compound & space group & method & remark & total magnetic moment per atom [μB per atom] \\
\hline
platinum gallium phosphide (Pt2GaP) & Pmn21 & r²SCAN & - & 0.00 \\
LaPt2Ga4 intermetallic & I4/mmm & r²SCAN+rVV10 & - & 0.00 \\
Zr16Au17In15 & Fmm2 & r²SCAN & - & 0.00 \\
Pd3Cu2Au4Sn & Pmmm & r²SCAN+rVV10 & - & 0.00 \\
TlSr2RhNb2O9 & P-3m1 & r²SCAN & - & 0.00 \\
Li3Ca3Nd3Mg16Zn4 & R3m & r²SCAN & 4f moments left out & 0.01 \\
barium hafnium arsenide (BaHfAs2) & R-3m & r²SCAN+rVV10 & - & 0.00 \\
scandium oxide (Sc3O) & R-3m & r²SCAN & the magnetic order is undecided & 0.34 \\
Mo3Co2Cu3 & P2/m & r²SCAN & - & 0.00 \\
CuAg3Au2 intermetallic & C2/m & r²SCAN & - & 0.00 \\
La4ThO5Te3 & P4/nmm & r²SCAN & - & 0.00 \\
ScPdSn intermetallic & F-43m & LDA & - & 0.00 \\
barium nickel oxide (BaNiO2) & Cmcm & r²SCAN+U & - & 0.00 \\
cesium silver telluride (CsAgTe) & R-3 & r²SCAN+rVV10 & - & 0.00 \\
cesium iridium gallium germanide (CsIr4Ga2Ge2) & I4/mmm & r²SCAN+rVV10 & - & 0.00 \\
CsLiScIn3 & P4/nmm & r²SCAN+rVV10 & - & 0.00 \\